Calculated properties

The point defect Ta_V in tetragonal Mg2VNi9 in No. 123 (1-in-4 replacement) was studied in GAM, where its cell spin magnetic moment equals 7.394 μ_B and its largest single-site spin moment (m_max) equals 0.463 μ_B. The point defect Fe_Al in tau-MnAl (1-in-16 replacement) was studied in r²SCAN (remark: doubtful), where its cell spin magnetic moment equals 46.17 μ_B.